Within ωB97M-V/SMD//B3LYP-D4, the aqueous cleavage of the W-O bond of WO2(OH)-OWO2OH (a cluster model of WO3) by HF (no further explicit waters, etchant at 1 mol/L, a path on which the metal first binds the new group) (remark: this method missed its lab check; the metal has fewer neighbors than in many solids, so may react far more easily than its film; the metal may hold too few waters; ωB97M-V's barriers on metals are below measured ones; forms with a further bridge, which can be much lower, were left out) is found to have a ΔE‡_elec(gas) contribution to ΔG‡ (25 °C) of 26.1 kJ/mol, an implicit solvation contribution to the free energy barrier at 25 °C of 18.9 kJ/mol, a contribution of the zero-point energy change to the free energy of activation at 25 °C of -3.7 kJ/mol, a thermal enthalpy part of the Gibbs energy barrier at 25 °C of -2.0 kJ/mol and a -TΔS term in the Gibbs free energy barrier at 25 °C of 3.4 kJ/mol.
Within r²SCAN on HSE06 geometries, Pt replacing Zr in m-ZrO$_2$ (charge +1, spin 1/2, about C1 symmetry, nucleus: Zr with 7 O at 2.03 to 2.38 Å, 2.38 Å from the atom with the most spin) (remark: hardly checked against measurements for such a metal; the isotropic part lacks core polarization; in a test radical the isotropic part was over 25% off the all-electron value) is found to have a Zr-91 spin-dipolar hyperfine constant A$_{dip}$ (A∥ = A$_{iso}$ + 2A_dip) of 0.32 MHz.
Within r²SCAN+rVV10 on rescaled rev-vdW-DF2 geometries, subsurface interstitial F under the Al-terminated γ-TiAl(110) surface (indices of the four-atom cell, the most weakly bound atom of an adsorbed layer of 4.4 F atoms/nm² (3 per cell), with the others left on the surface, most stable site up to 2.15 Å deep) (remark: the same calculation in rev-vdW-DF2 missed its lab check on pure metals; the slab may have a lower magnetic state) is found to have an E$_{rel}$ with respect to F_ads of 2.46 eV.
A surface O atom (bonded to 2 Ga, and to Ti of the adsorbate; 0.1 Å above the adsorbate-free surface's top heavy atom) beside the adsorbed product of the step TiCl4 → TiCl3* + Cl* on clean β-Ga$_2$O$_3$(010) slab (surface coverage 0.73 nm⁻²) was studied in HSE06 ΔSCF on r²SCAN+rVV10 geometries (remark: its lab check passed, but had no case like this; the surface is metastable, as it has a lower form; the product may have lower forms), where its O 1s core ionization energy (relative to the vacuum level of the surface with no adsorbate, calibrated using one experimental peak) equals 537.23 eV and its O 1s core-level shift with respect to the substrate line equals 0.94 eV.
Within optB88-vdW//rev-vdW-DF2, SiH3N(CH3)2 adsorbed on Ru/Si-terminated CsCl-type RuSi(110) precovered with 3.1 PF3 per nm² (cell cross-section 0.97 nm^2) (remark: the same calculation in rev-vdW-DF2 missed its lab check on clean surfaces; it may split as it lands) is found to have a change in E$_{ads}$ with respect to the pristine surface (positive = less strongly bound) of 0.47 eV.
Within r²SCAN+rVV10, the reaction Si-O + HBr → Si-Br + H-O of one molecule with one Si-O bond in fluorinated silicate glass (SiOF) containing 7 at.% F (Si$_{36}$F$_8$O$_{68}$ cell) (cleavage of one 1.62 Å bond selected for a low-lying TS, attacked Si coordinated to 1 F and 3 O, departing O to 2 Si, bond angle 133° at that O) (remark: the glass is a bond-switching model; rough, as the saddle's unstable mode wasn't resolved) is found to have a ΔZPE‡ relative to the separated gas molecule and glass host of 0.10 eV.
Within harmonic transition-state theory on RPBE//rev-vdW-DF2, the reaction H2* → 2 H* on Al/Co-terminated CoAl(110) precovered with 14.3 Al per nm² (cell cross-section 0.91 nm^2) is found to have a log10 k$_b$ (s⁻¹ per site, unit coverages) at 300 °C of -1.7 and a log10 of the fraction of gas-phase collisions with the surface that lead to reaction at 300 °C of -7.7.
W on Ga's site with added H near the interface of amorphous SiO2 on β-Ga2O3(-201) (2.6 Å into the β-Ga2O3 from interface 1) was studied in HSE06 (remark: one site in one model; not checked against measurements), where its passivation reaction energy (negative if exothermic) exchanging atoms with H2 molecules (Fermi level at mid-gap of β-Ga2O3) equals -0.39 eV.
Within rev-vdW-DF2, an adlayer of Cp on Al/Cu-terminated θ-CuAl2(101) (cell cross-section 1.88 nm^2) (remark: the surface itself rearranges) is found to have a φ (coverage 3.7 nm⁻²) of 4.28 eV and a mean Bader partial charge summed over each adsorbate, at 3.7 adsorbates per square nanometer of -0.66 e.
outward diffusion of N at the Pt(111) surface (the most weakly bound atom of an adsorbed layer of 10.6 N atoms/nm² (5 per cell), with the others left on the surface, from its most stable site up to 2.15 Å deep to that on the surface) was studied in BEEF-vdW + harmonic transition-state theory on rescaled rev-vdW-DF2 geometries and vibrations (remark: not checked against measurements), where its common logarithm of the first-order rate constant (s⁻¹) at 200 °C equals -0.5, its common logarithm of the first-order rate constant (s⁻¹) at 300 °C equals 1.9 and its common logarithm of the first-order rate constant (s⁻¹) at 400 °C equals 3.5.
An As atom (bonded to 1 Ga at 2.42 Å, 1 Al at 2.57 Å and 1 In at 2.69 Å; 4.2 Å from the defect's centre; 0.6 Å into the In0.5Ga0.5As from the interface) at an As dangling bond (backed by one As, one Ga and one In) with O in place of the As (charge -2; 1.6 Å into the In0.5Ga0.5As from the interface) in a stack of Al$_2$O$_3$ on In$_{0.5}$Ga$_{0.5}$As(001) (As-term.) was studied in r²SCAN ΔSCF on HSE06 geometries (remark: atoms' shifts narrowly missed their lab check; one small model of the interface; the alloy is an ordered stand-in; includes a wider rearrangement of the stack), where its As 3d binding energy shift referenced to the average in the interior of defect-free In$_{0.5}$Ga$_{0.5}$As equals -0.99 eV.
the reaction RhCl(PF3)2* → Rh(PF3)2* + Cl* on Rh(111) precovered with 6.4 CH3 per nm² (1.57 nm² cell) was studied in r²SCAN+rVV10//rev-vdW-DF2 (remark: the same calculation in rev-vdW-DF2 missed its lab check on clean surfaces' barriers; the saddle has no imaginary mode on a rigid slab; any barrier to entering the layer is left out; the slab's lower magnetic state isn't used), where its transition-state energy referenced to the vapor-phase reactant equals -2.77 eV.
Within ωB97X-D3(BJ), the Hf(NH$_2$)Cl$_3$ + NH$_3$ → Hf(NH$_2$)$_2$Cl$_2$ + HCl protolysis transition state in the gas phase (singlet reaction channel) is found to have a magnitude of the imaginary vibrational frequency of 132 cm⁻¹ and a q$_{Hirshfeld}$ (first reactant fragment) of 0.02 e.
The reaction Si-N + HCl → Si-Cl + H-N of one molecule with one Si-N bond in amorphous Si2N2O (lowest found in a search over such bonds) was studied in r²SCAN on r²SCAN+rVV10 geometries (remark: the same calculation in r2SCAN+rVV10 missed its lab check on reaction energies; a learned potential made the glass), where its reaction energy relative to the gas-phase molecule and the pristine glass (negative = exothermic) equals -0.96 eV.
Zn replacing Sn in rutile SnO$_2$ (P4$_2$/mnm) (charge +1, spin 3/2, about Cs symmetry, nucleus: Sn with 6 O at 2.06 to 2.09 Å, 4.24 Å from the atom with the most spin, mean of 2 alike) was studied in r²SCAN on HSE06 geometries (remark: a lower, rearranged state exists; the isotropic part lacks core polarization), where its isotropic component of the tin-119 hyperfine tensor equals 13.5 MHz and its axial component b of the tin-119 hyperfine tensor (A∥ = A$_{iso}$ + 2b) equals -0.44 MHz.
Within LAK ΔSCF on r²SCAN geometries, a Ga atom (with a share of the trapped electrons; neighbours O at 1.91, 1.91 and 1.92 Å; nearest metal Zn at 2.48 Å; 1.78 Å from the defect) at an O vacancy holding one H (charge -1; as H on metal; the missing O was bonded to 2 Ga and 2 Zn; nearest metals Zn at 1.6 Å, Ga at 1.8 Å, Ga at 2.1 Å, Zn at 2.2 Å and Ga at 3.2 Å) in amorphous Ga-Zn-O with Ga:Zn = 5:1 (remark: not checked against measurements; a learned potential made the glass; metals trap two of the electrons; without the cell's charged background, about 0.2 eV higher per unit of positive charge) is found to have a Ga 2p BE shift vs. mean Ga BE of the defect-free film of -0.98 eV.
The reaction Ge2H5* + H* → GeH2* + GeH4(g) (elimination from an adsorbed fragment; the group's GeH3 leaves with the other site's H, and its Ge atom bonds to that site) at two bonded surface atoms (Si-Ge2H5 and Si-H) on silicon (110) passivated with hydrogen except at the sites involved (slab area 1.25 nm² per cell) was studied in r²SCAN+rVV10, where its d(Ge–Si) of the new bond in the product equals 2.39 Å.
Intact adsorbed SiMe3F on am-SiO$_2$ with a surface OH concentration of 4.1 per nm² (surface coverage 0.69 nm⁻²) was studied in r²SCAN on r²SCAN+rVV10 geometries (remark: one small patch, and a learned potential made the glass; the surface is metastable, as it has a lower form), where its adsorbate-induced vacuum level shift relative to the adsorbate-free surface equals -0.11 eV.
Within rev-vdW-DF2, the Mo(N(CH$_3$)$_2$)4* → Mo(N(CH$_3$)$_2$)3* + N(CH$_3$)$_2$* step on O-covered Mo(321) (10.8 O atoms per nm²) (cell cross-section 1.67 nm^2) (remark: this method missed its lab check on clean surfaces' barriers; the layer rearranges into a higher form than its reference, and a lower one may exist; the barrier may be far too high, as the path may not begin at the reactant's lowest pose) is found to have an activation barrier relative to the adsorbed reactant of 0.58 eV.
Within LAK on r²SCAN geometries, α-phase Ga$_2$O$_3$ (space group R-3c) with 3.12% of the Ga atoms replaced by Sb (1.3×10²¹ cm⁻³) (periodic dopants in charge state q = 0, undoped lattice parameters from r2SCAN, w/o SOC) (remark: not checked against measurements; one dopant per cell can't show mixed charge states) is found to have a free-carrier-to-dopant ratio n$_{free}$/N$_{dop}$ (carriers in host bands) of 0.00.
Within PBEsol on r²SCAN geometries, substitutional Cd in Hf (P6$_3$/mmc) (remark: not checked against measurements) is found to have a Cd defect formation energy (reference: elemental bulk Cd) of 0.04 eV.
the prereaction complex for gas-phase formation of NiH(SiHCl$_2$)Cl$_2$ from NiCl$_2$ and SiH$_2$Cl$_2$ by oxidative addition (OA) (triplet electronic state) was studied in PW6B95-D3(BJ)//ωB97X-D3(BJ) (remark: not checked against measurements), where its ΔH(298 K) relative to separated reactants equals -39.9 kJ/mol.
Within transition-state theory on RPBE//r²SCAN+rVV10, the reaction Al(CH3)3(g) + H* → Al(CH3)2* + CH4(g) (exchange with a surface group; the molecule's C atom bonds to the surface group's H atom, and the rest of the molecule stays on the surface) at a surface N adatom on H-covered InN(0001)-(2×2) surface with N adatoms (periodic surface cell, 1.30 nm²) (remark: not checked against measurements) is found to have a log10(rate/s⁻¹) per free site from the gas at 1 Torr, 550 °C of -0.8, a log10(rate/s⁻¹) per free site from the gas at 1 Torr, 700 °C of -0.6, a log10[k(400 °C)/s⁻¹], starting from an intermediate of 1.1, a log10[k(550 °C)/s⁻¹], starting from an intermediate of 3.3 and a log10[k(700 °C)/s⁻¹], starting from an intermediate of 4.9.
Within rev-vdW-DF2, the transition state for diffusion of B into the N-terminated ε-TaN(10-11) surface (1.2 B atoms per nm², between the lowest-energy site up to 2.15 Å below the surface and the lowest-energy site 2.15–4.3 Å below it) (remark: rough, as the saddle is mainly a motion of other atoms; the saddle leads to a state with a displaced host atom) is found to have a frequency ν of the softer of the two B vibrations perpendicular to the diffusion path, host held fixed of 728 cm⁻¹ and a ν$_⊥$(B) (higher of two modes perpendicular to the path, fixed host) of 904 cm⁻¹.